At the HSE06 level, tetragonal AgScOSe (space group P4/nmm) shows a ΔEf of -1.92 eV atom⁻¹.
According to PBEsol, HT-PtTiGe (space group Pnma) has a volume of 15.3 Å^3/atom.
At the PBEsol level, tetragonal ZnLa2Ca (space group P4/mmm) (+1.6% biaxial strain in the (100) plane, other dimensions held) shows a DOS near EF (about ±0.2 eV) of 1.183 states/eV per atom, an average vF of 2.391 10⁵ m/s, an elastic strain energy of 3.173 meV atom⁻¹ and an average of the two in-plane principal stresses (tension taken as positive) of 0.904 GPa.
According to HSE06, Fe2AlSi (space group P4/mmm) (remark: without LO-TO splitting) has an ω_max(Γ) of 406 cm⁻¹.
According to mBEEF, orthorhombic VTa2B4 (space group Immm) has a volume of 9.7 Å^3/atom.
According to PET-OMat-S+D3(BJ) (machine-learned potential), rhombohedral IrRbSe2 (space group R-3m) (on the lattice of KIrSe2) has a lowest q = 0 optical phonon frequency ν_opt (minus sign if imaginary) of 89.01 cm⁻¹.
According to MACE-MPA-0 (machine-learned potential), tetragonal AuPt2Y2Ca (space group I4mm) has a volume of 22.4 Å^3/atom.
At the MACE-MPA-0 (machine-learned potential) level, orthorhombic Ag2Ca (space group Imma) (-1.5% biaxial strain in the (010) plane) shows an elastic strain energy of 3.434 meV atom⁻¹ and an average of the two in-plane principal stresses (tension taken as positive) of -1.569 GPa.
According to PBEsol, orthorhombic LuLaO3 (-2% uniaxial strain along [100]) has an elastic strain energy of 3.503 meV atom⁻¹ and a uniaxial tensile stress (negative in compression) of -3.870 GPa.
According to SCAN+rVV10, tetragonal ordered Cs0.5Rb0.5Cl (space group P4/mmm) has an electron effective mass m* of 0.36 m₀.
According to r2SCAN, orthorhombic PdV5 (space group Cmmm) has a λe-ph of 0.477 and an electronic mean free path ℓ at 300 K of 4.071 nm.
At the PBEsol level, orthorhombic Pb3Pt4Ti4Si (space group Pmm2) (remark: doubtful) shows an ε(0) of 27.8.